Relaxed structures from a DFT study of a C vacancy near the interface of SiO2 on 4H-SiC(11-20)

They can include metastable forms and reference structures, such as a clean host or a free molecule. Learned potentials proposed many of the starting structures, and made any amorphous part.

A periodic cell (C79H4O57Si106, charge -4), relaxed in r2SCAN:
246
Lattice="10.6618 0 0 0 10.0772 0 0.455 0.5969 26.1351" pbc="T T T"
C 8.103 2.118 0.514
Si 2.796 0.156 0.64
C 2.826 2.082 0.593
C 6.382 9.547 0.58
Si 8.1 0.207 0.711
Si 4.568 5.193 0.738
C 4.524 7.065 0.654
C 10.035 7.231 0.739
Si 6.296 7.667 0.697
C 1.073 9.521 0.731
Si 1.03 2.643 0.792
Si 6.323 2.72 0.788
C 0.928 4.536 0.779
C 6.333 4.594 0.828
Si 9.914 5.361 0.801
Si 1.165 7.676 0.899
Si 5.435 0.09 2.146
Si 9.025 2.734 2.145
Si 0.133 0.177 2.215
Si 3.7 2.667 2.204
C 3.676 4.553 2.247
C 7.259 7.113 2.213
Si 9.021 7.782 2.242
C 3.652 9.622 2.191
C 9.002 9.67 2.222
C 5.462 2.024 2.264
C 0.123 2.057 2.264
C 9.024 4.621 2.272
Si 1.904 5.177 2.299
Si 7.244 5.238 2.32
Si 3.751 7.744 2.263
C 1.972 7.044 2.374
Si 2.787 0.173 3.732
C 8.136 2.1 3.72
Si 6.342 7.773 3.731
C 6.349 9.65 3.748
Si 8.108 0.207 3.782
C 2.795 2.066 3.753
Si 1.014 2.686 3.801
Si 6.346 2.687 3.788
C 1.007 4.569 3.822
C 6.341 4.584 3.818
Si 4.566 5.217 3.797
Si 9.898 5.226 3.814
C 4.586 7.104 3.795
C 9.89 7.123 3.781
Si 1.015 7.733 3.834
C 1.01 9.615 3.759
Si 0.123 0.161 5.311
Si 5.469 0.19 5.297
C 0.124 2.064 5.328
C 5.459 2.081 5.325
Si 3.682 2.696 5.307
Si 9.011 2.706 5.299
C 3.68 4.583 5.332
C 9.005 4.594 5.337
Si 1.905 5.219 5.346
Si 7.226 5.234 5.345
C 1.901 7.109 5.347
C 7.221 7.129 5.308
Si 3.678 7.74 5.319
Si 9.001 7.752 5.318
C 3.679 9.63 5.293
C 9.005 9.636 5.305
Si 2.795 0.18 6.846
Si 8.108 0.185 6.839
C 2.79 2.078 6.843
C 8.117 2.081 6.842
C 6.335 9.631 6.848
Si 1.011 2.698 6.87
Si 6.34 2.704 6.868
C 1.011 4.589 6.875
C 6.341 4.594 6.879
Si 4.564 5.23 6.874
Si 9.895 5.227 6.872
C 4.558 7.121 6.858
C 9.885 7.121 6.859
Si 1.005 7.747 6.861
Si 6.332 7.748 6.858
C 1.013 9.634 6.854
C 5.452 2.079 8.408
C 10.777 2.082 8.407
Si 3.672 2.712 8.391
Si 9.003 2.705 8.395
C 3.679 4.6 8.413
C 9.004 4.593 8.401
Si 1.9 5.227 8.415
Si 7.226 5.231 8.418
C 1.893 7.121 8.39
C 7.215 7.123 8.399
Si 3.678 7.744 8.414
Si 8.987 7.747 8.395
C 3.675 9.632 8.38
C 9.001 9.637 8.385
Si 5.451 10.252 8.395
Si 10.783 10.266 8.393
C 2.776 2.094 9.908
C 8.115 2.082 9.937
C 1.007 4.592 9.947
Si 9.895 5.233 9.935
C 9.874 7.124 9.919
Si 0.993 7.745 9.918
C 1.007 9.639 9.92
C 6.344 9.636 9.934
Si 2.785 10.279 9.905
Si 8.12 10.259 9.935
Si 1.006 2.71 9.956
Si 6.335 2.708 9.96
C 6.346 4.595 9.956
Si 4.566 5.23 9.977
C 4.562 7.117 9.954
Si 6.33 7.744 9.955
C 1.857 7.111 11.403
C 3.674 9.676 11.404
C 5.447 2.091 11.503
C 10.772 2.084 11.517
Si 3.665 2.7 11.463
Si 9.004 2.712 11.476
C 3.685 4.58 11.504
C 9.015 4.598 11.471
Si 1.922 5.233 11.482
Si 7.222 5.23 11.504
C 7.23 7.121 11.488
Si 9.014 7.743 11.486
Si 3.636 7.778 11.508
C 9.02 9.634 11.463
Si 5.453 10.272 11.474
Si 10.794 10.256 11.473
C 2.738 2.014 12.927
C 8.105 2.078 13.012
C 1.076 4.605 13.047
Si 9.954 5.239 12.98
C 9.945 7.117 13.008
Si 1.082 7.713 12.991
C 1.02 9.605 12.989
C 6.392 9.701 12.986
Si 2.8 10.201 12.97
Si 8.135 10.255 13.006
Si 1.035 2.72 13.067
Si 6.326 2.703 13.074
C 6.355 4.588 13.059
Si 6.365 7.803 13.057
Si 4.516 5.172 13.155
Si 4.164 7.436 13.794
C 3.823 9.397 14.344
Si 9.002 2.74 14.448
C 2.144 7.131 14.399
Si 3.552 2.485 14.489
C 9.056 4.614 14.501
Si 7.292 5.311 14.516
C 9.048 9.568 14.499
Si 5.479 10.178 14.55
Si 10.776 10.185 14.52
C 5.364 1.998 14.604
C 10.741 2.018 14.606
Si 2.017 5.307 14.59
C 7.346 7.157 14.558
Si 9.065 7.708 14.559
C 3.667 4.344 14.68
H 8.549 9.947 15.399
H 2.869 1.843 15.631
O 4.782 7.132 15.584
O 3.245 9.331 15.685
O 0.985 5.038 15.838
Si 1.98 8.294 15.806
O 0.748 9.4 15.805
O 6.187 9.419 15.838
O 5.462 2.638 15.938
O 6.452 4.93 15.871
Si 10.051 5.323 15.916
O 9.771 6.934 15.893
Si 6.23 7.757 15.926
O 0.349 2.412 16.033
O 8.457 2.353 15.976
Si 4.982 4.239 15.992
Si 9.687 2.822 16.941
O 9.63 4.437 17.239
O 1.805 7.559 17.261
O 6.856 7.454 17.441
O 4.393 4.595 17.46
O 9.635 2.087 18.355
Si 1.789 7.739 18.842
Si 7.14 8.102 18.886
Si 4.609 4.237 18.992
O 8.61 8.819 18.961
O 3.352 7.988 19.227
O 5.88 9.095 19.181
O 4.076 2.757 19.298
O 0.648 8.833 19.27
O 6.177 4.277 19.368
O 3.66 10.39 19.643
O 1.454 6.416 19.743
Si 9.323 2.076 19.925
O 3.8 5.247 19.943
Si 4.419 9.008 19.86
Si 9.869 9.147 19.948
O 7.159 7.068 20.134
Si 3.325 1.728 20.254
O 1.741 2.02 20.253
O 7.78 2.404 20.258
O 9.742 0.61 20.41
Si 6.9 3.683 20.687
O 10.176 3.168 20.754
Si 2.489 5.689 20.764
Si 1.004 2.982 21.325
O 7.757 4.875 21.345
O 1.73 4.42 21.403
O 9.786 8.363 21.357
O 4.61 8.644 21.424
Si 7.164 6.358 21.584
O 3.744 1.769 21.809
O 5.788 3.299 21.771
O 3.011 6.624 21.985
O 5.649 6.348 22.17
Si 4.403 7.364 22.395
Si 5.024 2.214 22.678
O 8.098 7.046 22.701
O 1.031 2.305 22.8
Si 9.022 8.368 22.784
O 5.981 0.956 22.905
O 8.072 9.641 23.036
Si 7.262 0.697 23.877
O 8.136 2.072 23.88
O 4.377 7.879 23.911
O 10.13 8.271 23.957
O 4.542 2.871 24.051
O 10.07 3.803 24.054
Si 0.879 3.145 24.184
O 2.257 4.016 24.33
O 7.607 4.584 24.432
Si 8.664 3.333 24.763
Si 3.658 3.653 25.152
O 6.512 10.51 25.295
Si 3.946 8.342 25.401
Si 10.288 8.975 25.411
O 4.336 5.087 25.528
Si 7.754 5.81 25.532
O 7.418 7.42 25.471
O 0.955 9.944 25.487
O 3.861 9.982 25.474
O 9.131 10.114 25.504
O 0.774 2.461 25.642
H 6.02 2.903 25.741
O 9.369 5.655 25.694
O 2.45 7.737 25.7
H 1.914 5.534 26.049

A periodic cell (C79H4O57Si106, charge -3, net moment 1 μB), relaxed in r2SCAN:
246
Lattice="10.6618 0 0 0 10.0772 0 0.455 0.5969 26.1351" pbc="T T T"
C 8.1 2.12 0.516
Si 2.795 0.16 0.632
C 2.821 2.084 0.588
C 4.532 7.071 0.65
C 6.397 9.539 0.588
Si 8.106 0.212 0.711
Si 4.566 5.194 0.728
C 10.04 7.231 0.736
Si 6.311 7.653 0.685
C 1.075 9.522 0.739
Si 1.021 2.643 0.78
Si 6.322 2.724 0.781
C 0.927 4.538 0.777
C 6.331 4.598 0.822
Si 9.914 5.362 0.794
Si 1.168 7.677 0.894
Si 9.018 2.737 2.143
Si 5.436 0.108 2.152
Si 0.126 0.179 2.219
Si 3.696 2.671 2.197
C 3.676 4.558 2.243
C 7.264 7.114 2.215
Si 9.03 7.781 2.237
C 3.652 9.628 2.191
C 9.003 9.67 2.224
C 5.457 2.032 2.26
C 0.117 2.062 2.26
C 9.022 4.626 2.269
Si 1.905 5.178 2.295
Si 7.242 5.237 2.316
Si 3.747 7.74 2.256
C 1.98 7.045 2.369
Si 2.788 0.178 3.739
C 2.788 2.071 3.746
C 8.129 2.103 3.718
Si 6.352 7.763 3.743
C 6.351 9.644 3.737
Si 8.112 0.209 3.772
Si 1.008 2.691 3.8
Si 6.341 2.69 3.786
C 1.008 4.573 3.818
C 6.34 4.584 3.815
Si 4.566 5.215 3.795
Si 9.899 5.226 3.812
C 4.594 7.105 3.789
C 9.9 7.126 3.78
Si 1.025 7.732 3.826
C 1.012 9.618 3.759
Si 0.123 0.173 5.311
Si 5.463 0.187 5.293
C 0.119 2.07 5.324
C 5.454 2.08 5.32
Si 3.676 2.698 5.305
Si 9.007 2.708 5.298
C 3.677 4.586 5.327
C 9.006 4.596 5.333
Si 1.903 5.219 5.347
Si 7.227 5.231 5.345
C 1.907 7.112 5.344
C 7.231 7.126 5.307
Si 3.685 7.739 5.319
Si 9.005 7.75 5.319
C 3.679 9.63 5.288
C 9.005 9.639 5.3
Si 2.794 0.181 6.842
Si 8.112 0.187 6.843
C 2.786 2.079 6.838
C 8.114 2.083 6.837
C 1.012 9.634 6.846
C 6.338 9.633 6.838
Si 1.008 2.701 6.87
Si 6.337 2.705 6.867
C 1.01 4.59 6.872
C 6.34 4.595 6.874
Si 4.564 5.229 6.875
Si 9.895 5.227 6.873
C 4.564 7.121 6.855
C 9.893 7.123 6.854
Si 1.012 7.745 6.867
Si 6.338 7.746 6.857
C 5.45 2.083 8.403
C 10.775 2.083 8.403
Si 3.671 2.714 8.391
Si 9.001 2.707 8.395
C 3.679 4.601 8.408
C 9.003 4.595 8.396
Si 1.9 5.227 8.417
Si 7.226 5.231 8.418
C 1.898 7.121 8.388
C 7.219 7.124 8.394
Si 3.68 7.743 8.417
Si 8.992 7.747 8.396
C 3.677 9.633 8.37
C 9.002 9.638 8.379
Si 5.452 10.259 8.393
Si 10.781 10.266 8.392
C 2.775 2.095 9.902
C 8.114 2.083 9.932
C 1.007 4.594 9.943
Si 9.896 5.234 9.936
C 4.566 7.118 9.949
C 9.877 7.125 9.916
Si 0.996 7.746 9.919
C 1.008 9.641 9.913
C 6.345 9.636 9.924
Si 2.786 10.281 9.905
Si 8.12 10.261 9.934
Si 1.005 2.712 9.957
Si 6.335 2.71 9.96
C 6.345 4.596 9.952
Si 4.566 5.231 9.978
Si 6.334 7.743 9.958
C 1.86 7.113 11.4
C 3.676 9.677 11.397
C 5.448 2.092 11.497
C 10.772 2.086 11.512
Si 3.666 2.703 11.462
Si 9.005 2.714 11.475
C 3.686 4.581 11.5
C 9.016 4.6 11.466
Si 1.923 5.234 11.483
Si 7.223 5.231 11.505
C 7.234 7.122 11.484
Si 9.017 7.744 11.487
Si 3.64 7.778 11.51
C 9.021 9.635 11.456
Si 5.453 10.273 11.471
Si 10.795 10.259 11.472
C 2.739 2.016 12.922
C 8.106 2.08 13.007
C 1.077 4.607 13.044
Si 9.955 5.241 12.98
C 9.948 7.118 13.005
Si 1.084 7.714 12.991
C 1.021 9.607 12.983
C 6.392 9.702 12.977
Si 2.8 10.203 12.966
Si 8.135 10.257 13.003
Si 1.036 2.722 13.067
Si 6.327 2.705 13.072
C 6.356 4.59 13.055
Si 6.365 7.804 13.056
Si 4.517 5.173 13.156
Si 4.165 7.436 13.802
C 3.824 9.399 14.338
Si 9.002 2.742 14.446
C 2.148 7.132 14.397
Si 3.553 2.486 14.487
C 9.057 4.616 14.497
Si 7.293 5.313 14.516
C 9.048 9.57 14.492
Si 5.48 10.18 14.547
Si 10.776 10.188 14.517
C 5.365 2 14.599
C 10.742 2.02 14.602
Si 2.018 5.308 14.591
C 7.348 7.159 14.554
Si 9.066 7.709 14.559
C 3.667 4.345 14.678
H 8.549 9.95 15.391
H 2.868 1.84 15.626
O 4.782 7.138 15.575
O 3.245 9.336 15.677
O 0.985 5.04 15.835
Si 1.981 8.296 15.806
O 0.747 9.4 15.799
O 6.19 9.421 15.831
O 5.464 2.637 15.932
O 6.45 4.933 15.868
Si 10.051 5.324 15.916
O 9.773 6.936 15.889
Si 6.232 7.76 15.925
O 0.349 2.415 16.027
O 8.457 2.353 15.97
Si 4.983 4.238 15.994
Si 9.687 2.822 16.938
O 9.628 4.437 17.235
O 1.808 7.562 17.259
O 6.853 7.456 17.44
O 4.396 4.59 17.463
O 9.635 2.084 18.349
Si 1.793 7.731 18.842
Si 7.14 8.103 18.886
Si 4.613 4.223 18.994
O 8.611 8.818 18.96
O 3.36 7.968 19.227
O 5.879 9.097 19.181
O 4.108 2.73 19.29
O 0.652 8.822 19.276
O 6.18 4.281 19.376
O 3.635 10.372 19.645
O 1.456 6.406 19.74
Si 9.325 2.073 19.92
Si 4.417 9.001 19.855
Si 9.871 9.146 19.945
O 3.792 5.213 19.956
O 7.161 7.071 20.139
Si 3.328 1.722 20.244
O 1.75 2.044 20.24
O 7.783 2.397 20.258
O 9.751 0.609 20.407
Si 6.906 3.677 20.688
O 10.174 3.167 20.751
Si 2.486 5.683 20.767
Si 1.004 2.987 21.317
O 1.716 4.429 21.426
O 7.76 4.869 21.351
O 9.775 8.37 21.36
O 4.616 8.643 21.422
Si 7.168 6.353 21.583
O 3.743 1.763 21.803
O 5.804 3.279 21.781
O 3.016 6.621 21.985
O 5.655 6.346 22.178
Si 4.407 7.362 22.386
Si 5.017 2.206 22.676
O 8.104 7.033 22.711
O 1.031 2.3 22.794
Si 9.017 8.362 22.785
O 5.952 0.937 22.943
O 8.052 9.621 23.069
Si 7.241 0.682 23.894
O 8.114 2.055 23.9
O 4.383 7.884 23.907
O 4.531 2.872 24.049
O 10.059 3.792 24.048
O 10.135 8.277 23.956
Si 0.871 3.141 24.171
O 2.242 4.021 24.335
O 7.6 4.577 24.434
Si 8.656 3.324 24.756
Si 3.647 3.657 25.14
O 6.501 10.496 25.329
Si 3.951 8.346 25.389
Si 10.293 8.978 25.406
O 4.329 5.088 25.528
Si 7.757 5.806 25.521
O 7.43 7.421 25.47
O 0.957 9.954 25.504
O 3.866 9.987 25.479
O 9.138 10.116 25.512
O 0.766 2.46 25.636
H 6.017 2.896 25.739
O 9.371 5.655 25.688
O 2.456 7.744 25.698
H 1.91 5.534 26.045

A periodic cell (C79H4O57Si106, charge -3, net moment 1 μB), relaxed in r2SCAN:
246
Lattice="10.6618 0 0 0 10.0772 0 0.455 0.5969 26.1351" pbc="T T T"
C 8.099 2.119 0.515
Si 2.795 0.159 0.634
C 2.819 2.083 0.587
C 6.396 9.537 0.587
Si 8.105 0.211 0.711
Si 4.566 5.192 0.728
C 4.532 7.069 0.651
C 10.041 7.23 0.737
Si 6.31 7.652 0.685
C 1.075 9.521 0.743
Si 1.02 2.641 0.779
Si 6.32 2.723 0.779
C 0.926 4.536 0.776
C 6.331 4.596 0.82
Si 9.914 5.36 0.793
Si 1.168 7.676 0.898
Si 9.017 2.735 2.142
Si 5.435 0.104 2.15
Si 0.125 0.177 2.221
Si 3.695 2.668 2.195
C 3.676 4.554 2.241
C 7.265 7.111 2.212
Si 9.03 7.778 2.237
C 3.651 9.626 2.192
C 9.002 9.667 2.223
C 5.456 2.029 2.256
C 0.116 2.059 2.259
C 9.022 4.624 2.268
Si 1.906 5.175 2.295
Si 7.242 5.234 2.314
Si 3.749 7.738 2.258
C 1.981 7.042 2.371
Si 2.787 0.174 3.739
C 2.786 2.067 3.743
C 8.128 2.099 3.716
Si 6.353 7.76 3.738
C 6.351 9.641 3.734
Si 8.111 0.205 3.771
Si 1.006 2.687 3.799
Si 6.339 2.686 3.782
C 1.008 4.569 3.817
C 6.341 4.58 3.813
Si 4.567 5.211 3.793
Si 9.9 5.223 3.811
C 4.595 7.1 3.788
C 9.901 7.123 3.778
Si 1.026 7.728 3.827
C 1.012 9.614 3.759
Si 0.122 0.168 5.31
Si 5.461 0.182 5.289
C 0.116 2.065 5.322
C 5.451 2.074 5.313
Si 3.674 2.692 5.301
Si 9.005 2.704 5.297
C 3.678 4.58 5.324
C 9.008 4.592 5.332
Si 1.905 5.214 5.345
Si 7.229 5.226 5.342
C 1.909 7.107 5.343
C 7.234 7.121 5.299
Si 3.687 7.733 5.319
Si 9.007 7.745 5.318
C 3.678 9.624 5.286
C 9.004 9.635 5.299
Si 2.791 0.173 6.839
Si 8.109 0.183 6.841
C 2.781 2.071 6.832
C 8.109 2.079 6.835
Si 6.342 7.738 6.848
C 1.011 9.628 6.845
C 6.336 9.627 6.832
Si 1.004 2.695 6.868
Si 6.332 2.7 6.859
C 1.013 4.585 6.871
C 6.343 4.588 6.87
Si 4.568 5.22 6.871
Si 9.898 5.224 6.872
C 4.569 7.113 6.852
C 9.898 7.119 6.852
Si 1.016 7.74 6.867
C 5.442 2.08 8.389
C 10.764 2.077 8.398
Si 3.663 2.702 8.384
Si 8.994 2.705 8.394
C 3.685 4.591 8.404
C 9.012 4.593 8.397
Si 1.908 5.22 8.414
Si 7.232 5.22 8.414
C 1.907 7.114 8.387
C 7.227 7.109 8.374
Si 3.689 7.731 8.416
Si 8.996 7.742 8.394
C 3.675 9.62 8.366
C 8.998 9.633 8.377
Si 5.447 10.257 8.385
Si 10.775 10.259 8.39
C 2.741 2.065 9.882
C 8.103 2.083 9.928
C 1.021 4.587 9.942
Si 9.908 5.237 9.938
C 9.894 7.13 9.912
Si 1.004 7.739 9.914
Si 6.359 7.757 9.929
C 0.997 9.633 9.915
C 6.343 9.622 9.895
Si 2.776 10.253 9.897
Si 8.111 10.262 9.93
Si 0.983 2.706 9.952
Si 6.325 2.688 9.956
C 6.36 4.587 9.963
Si 4.589 5.217 9.967
C 4.583 7.105 9.95
C 5.399 1.965 11.412
Si 3.649 2.636 11.418
C 1.862 7.088 11.399
C 7.298 7.216 11.414
C 3.657 9.628 11.398
C 10.74 2.102 11.521
Si 8.95 2.731 11.489
C 3.712 4.53 11.474
C 9.025 4.618 11.468
Si 1.948 5.21 11.483
Si 7.267 5.344 11.467
Si 3.626 7.733 11.511
Si 9.042 7.794 11.474
C 9.016 9.675 11.464
Si 5.447 10.179 11.46
Si 10.783 10.278 11.471
C 2.727 2.01 12.921
Si 2.792 10.203 12.948
C 7.972 2.13 13.017
Si 4.788 4.504 13.05
C 1.099 4.614 13.04
Si 9.967 5.26 12.978
C 6.364 5.38 13.041
C 9.959 7.143 13.019
Si 1.098 7.721 12.981
C 1.02 9.611 12.975
C 6.34 9.598 12.992
Si 8.062 10.248 13.002
Si 6.068 2.551 13.069
Si 1.019 2.731 13.059
Si 6.374 7.498 13.132
Si 4.151 7.598 13.966
Si 8.938 2.769 14.438
C 2.234 7.139 14.392
C 3.791 9.433 14.355
Si 3.513 2.468 14.514
C 9.077 4.641 14.496
C 9.038 9.616 14.479
Si 10.76 10.212 14.492
C 10.704 2.041 14.577
C 3.739 4.365 14.644
Si 2.083 5.304 14.556
Si 7.347 5.418 14.566
Si 9.107 7.759 14.597
Si 5.478 10.118 14.579
C 5.274 1.869 14.695
C 7.417 7.228 14.717
H 8.551 9.988 15.389
H 2.733 1.961 15.661
O 4.771 7.156 15.653
O 3.196 9.404 15.695
O 1.051 5.037 15.805
Si 1.967 8.317 15.821
O 0.708 9.381 15.768
O 6.486 4.894 15.859
Si 10.114 5.335 15.899
O 9.886 6.956 15.876
O 6.156 9.421 15.908
O 0.321 2.426 15.999
O 8.432 2.395 15.979
O 5.477 2.605 15.953
Si 5.025 4.208 15.991
Si 6.245 7.776 16.006
Si 9.679 2.848 16.927
O 9.678 4.464 17.226
O 1.803 7.583 17.268
O 4.412 4.579 17.445
O 6.817 7.433 17.524
O 9.635 2.108 18.34
Si 1.795 7.748 18.855
Si 7.137 8.119 18.94
Si 4.615 4.23 18.984
O 8.611 8.827 18.973
O 3.365 7.981 19.228
O 5.887 9.128 19.223
O 4.109 2.739 19.29
O 0.654 8.839 19.286
O 6.178 4.298 19.379
O 1.455 6.422 19.748
O 3.627 10.379 19.658
Si 9.324 2.089 19.911
O 3.784 5.225 19.932
Si 4.415 9.014 19.874
Si 9.872 9.16 19.955
Si 3.325 1.735 20.247
O 1.747 2.053 20.235
O 7.781 2.41 20.247
O 7.168 7.1 20.196
O 9.751 0.626 20.403
O 10.172 3.181 20.746
Si 6.904 3.686 20.688
Si 2.488 5.686 20.764
Si 1 2.995 21.314
O 1.718 4.433 21.421
O 7.761 4.87 21.361
O 9.773 8.383 21.368
O 4.607 8.642 21.437
Si 7.176 6.351 21.621
O 3.738 1.776 21.806
O 5.802 3.282 21.778
O 3.024 6.612 21.987
O 5.661 6.345 22.208
Si 4.408 7.359 22.399
Si 5.017 2.211 22.676
O 8.126 7.021 22.74
O 1.026 2.305 22.789
Si 9.021 8.364 22.796
O 5.95 0.94 22.939
O 8.044 9.614 23.073
Si 7.238 0.682 23.893
O 8.114 2.054 23.897
O 4.379 7.883 23.915
O 4.535 2.876 24.05
O 10.057 3.792 24.047
O 10.147 8.286 23.958
Si 0.87 3.141 24.17
O 2.242 4.019 24.332
O 7.6 4.576 24.433
Si 8.655 3.322 24.756
Si 3.647 3.657 25.14
O 6.5 10.498 25.328
Si 3.949 8.346 25.397
Si 10.297 8.98 25.41
O 4.327 5.088 25.528
Si 7.757 5.806 25.52
O 7.427 7.42 25.469
O 0.959 9.957 25.509
O 3.866 9.987 25.481
O 9.138 10.115 25.513
O 0.765 2.459 25.634
H 6.017 2.896 25.736
O 9.371 5.656 25.686
O 2.454 7.744 25.701
H 1.911 5.532 26.045

A periodic cell (C79H4O57Si106, charge -2), relaxed in r2SCAN:
246
Lattice="10.6618 0 0 0 10.0772 0 0.455 0.5969 26.1351" pbc="T T T"
C 8.098 2.124 0.518
Si 2.797 0.163 0.619
C 2.816 2.088 0.584
C 6.414 9.528 0.611
Si 8.114 0.22 0.711
Si 4.564 5.197 0.722
C 4.543 7.087 0.655
C 10.039 7.233 0.733
Si 6.335 7.633 0.664
C 1.076 9.525 0.749
Si 1.012 2.645 0.769
Si 6.323 2.734 0.77
C 0.925 4.542 0.775
C 6.331 4.607 0.814
Si 9.912 5.363 0.787
Si 1.165 7.681 0.886
Si 9.012 2.742 2.142
Si 0.118 0.184 2.224
Si 5.44 0.162 2.163
Si 3.688 2.68 2.19
C 3.676 4.565 2.238
C 7.26 7.119 2.22
Si 9.037 7.783 2.235
C 3.666 9.629 2.188
C 9.006 9.671 2.223
C 0.111 2.068 2.257
C 5.454 2.051 2.254
C 9.018 4.633 2.265
Si 1.902 5.175 2.292
Si 7.239 5.236 2.314
Si 3.71 7.724 2.254
C 1.972 7.046 2.365
C 2.785 2.074 3.736
C 8.124 2.102 3.716
C 6.348 9.63 3.719
Si 2.792 0.181 3.751
Si 8.119 0.208 3.762
Si 1.002 2.694 3.799
Si 6.341 2.696 3.79
C 1.007 4.576 3.815
C 6.339 4.587 3.813
Si 4.567 5.214 3.793
Si 9.899 5.227 3.813
C 4.6 7.114 3.774
C 9.903 7.129 3.779
Si 1.026 7.733 3.826
Si 6.368 7.746 3.773
C 1.018 9.623 3.756
Si 0.124 0.184 5.312
Si 5.455 0.182 5.294
C 0.118 2.075 5.32
C 5.454 2.076 5.314
Si 3.674 2.7 5.303
Si 9.006 2.709 5.301
C 3.677 4.591 5.32
C 9.007 4.596 5.329
Si 1.901 5.219 5.348
Si 7.229 5.224 5.35
C 1.909 7.115 5.34
C 7.239 7.121 5.312
Si 3.688 7.739 5.323
Si 9.011 7.749 5.325
C 3.679 9.629 5.284
C 9.003 9.641 5.294
Si 2.792 0.184 6.843
Si 8.117 0.19 6.85
C 2.787 2.081 6.832
C 8.114 2.084 6.834
C 1.011 9.633 6.839
C 6.342 9.634 6.828
Si 1.008 2.704 6.873
Si 6.337 2.705 6.871
C 1.01 4.592 6.869
C 6.34 4.594 6.871
Si 4.565 5.228 6.878
Si 9.896 5.227 6.876
C 4.567 7.121 6.851
C 9.897 7.124 6.851
Si 1.016 7.744 6.874
Si 6.34 7.745 6.863
C 5.451 2.084 8.399
C 10.776 2.084 8.399
Si 3.671 2.715 8.393
Si 9.002 2.709 8.399
C 3.68 4.602 8.404
C 9.004 4.596 8.393
Si 1.901 5.227 8.421
Si 7.227 5.23 8.422
C 1.901 7.121 8.386
C 7.222 7.124 8.391
Si 3.68 7.742 8.421
Si 8.995 7.747 8.4
C 3.679 9.633 8.364
C 9.003 9.637 8.375
Si 5.453 10.264 8.393
Si 10.781 10.267 8.395
C 2.776 2.096 9.897
C 8.115 2.084 9.929
C 1.009 4.595 9.94
C 6.346 4.597 9.949
Si 9.897 5.234 9.94
C 4.569 7.118 9.944
C 9.879 7.125 9.913
Si 0.997 7.747 9.923
C 1.01 9.642 9.908
C 6.346 9.636 9.917
Si 2.788 10.282 9.908
Si 8.121 10.262 9.936
Si 1.007 2.713 9.96
Si 6.337 2.711 9.963
Si 4.568 5.231 9.98
Si 6.335 7.743 9.962
C 1.862 7.113 11.398
C 3.678 9.677 11.393
C 5.449 2.092 11.494
C 10.774 2.087 11.509
Si 3.668 2.704 11.463
Si 9.007 2.715 11.478
C 3.687 4.582 11.497
C 9.017 4.6 11.465
Si 1.925 5.235 11.486
Si 7.224 5.231 11.508
C 7.236 7.121 11.481
Si 9.018 7.744 11.49
Si 3.643 7.778 11.513
C 9.023 9.635 11.452
Si 5.454 10.274 11.471
Si 10.797 10.261 11.473
C 2.741 2.016 12.918
C 8.108 2.08 13.005
C 1.079 4.607 13.042
Si 9.957 5.241 12.983
C 9.95 7.119 13.004
Si 1.086 7.715 12.994
C 1.022 9.607 12.98
C 6.393 9.702 12.974
Si 2.802 10.204 12.966
Si 8.136 10.258 13.003
Si 1.039 2.723 13.067
Si 6.329 2.705 13.074
C 6.357 4.59 13.053
Si 6.365 7.803 13.057
Si 4.519 5.173 13.158
Si 4.165 7.436 13.811
C 3.826 9.4 14.337
Si 9.005 2.741 14.447
C 2.151 7.133 14.397
Si 3.555 2.486 14.488
C 9.058 4.616 14.497
Si 7.295 5.313 14.517
C 9.05 9.571 14.49
Si 5.482 10.18 14.548
Si 10.778 10.189 14.517
C 5.367 1.999 14.599
C 10.746 2.021 14.599
Si 2.021 5.308 14.593
C 7.349 7.159 14.552
Si 9.067 7.71 14.561
C 3.669 4.344 14.677
H 8.55 9.953 15.388
H 2.867 1.838 15.623
O 4.783 7.138 15.57
O 3.245 9.337 15.674
O 0.987 5.042 15.835
Si 1.981 8.297 15.809
O 0.748 9.399 15.797
O 6.193 9.419 15.829
O 5.465 2.636 15.931
O 6.451 4.933 15.866
Si 10.052 5.325 15.919
O 9.774 6.936 15.888
Si 6.234 7.758 15.926
O 0.357 2.418 16.019
O 8.463 2.35 15.971
Si 4.984 4.237 15.996
Si 9.696 2.82 16.936
O 9.631 4.434 17.235
O 1.808 7.565 17.262
O 6.852 7.449 17.44
O 4.398 4.591 17.463
O 9.657 2.078 18.346
Si 1.789 7.731 18.846
Si 7.142 8.096 18.885
Si 4.611 4.23 18.995
O 8.61 8.816 18.956
O 3.354 7.969 19.236
O 5.88 9.086 19.183
O 4.107 2.737 19.295
O 0.648 8.823 19.283
O 6.174 4.29 19.388
O 3.647 10.375 19.648
O 1.45 6.408 19.748
Si 9.33 2.071 19.911
Si 4.418 8.998 19.855
Si 9.865 9.147 19.942
O 3.789 5.22 19.956
O 7.171 7.069 20.145
Si 3.327 1.723 20.239
O 1.748 2.039 20.235
O 7.785 2.397 20.237
O 9.744 0.608 20.412
Si 6.91 3.67 20.684
O 10.171 3.165 20.754
Si 2.483 5.683 20.769
Si 1.004 2.986 21.308
O 1.716 4.426 21.43
O 7.762 4.858 21.36
O 9.755 8.377 21.363
O 4.618 8.641 21.425
Si 7.173 6.343 21.583
O 3.733 1.768 21.805
O 5.828 3.248 21.791
O 3.017 6.615 21.995
O 5.66 6.34 22.184
Si 4.411 7.356 22.378
Si 5.007 2.199 22.676
O 8.107 7.017 22.725
O 1.032 2.297 22.79
Si 9.006 8.356 22.786
O 5.909 0.913 22.989
O 8.022 9.597 23.104
Si 7.209 0.659 23.915
O 8.08 2.033 23.928
O 4.396 7.879 23.909
O 4.526 2.884 24.047
O 10.043 3.775 24.043
O 10.135 8.286 23.955
Si 0.863 3.137 24.16
O 2.226 4.03 24.341
O 7.593 4.568 24.434
Si 8.645 3.31 24.748
Si 3.637 3.667 25.128
Si 3.956 8.352 25.377
Si 10.296 8.984 25.398
O 6.48 10.464 25.369
O 4.319 5.097 25.53
Si 7.763 5.801 25.507
O 7.443 7.425 25.465
O 0.96 9.962 25.519
O 3.865 9.993 25.476
O 9.142 10.121 25.518
O 0.759 2.459 25.631
H 6.013 2.891 25.738
O 9.374 5.657 25.678
O 2.464 7.751 25.7
H 1.907 5.537 26.041
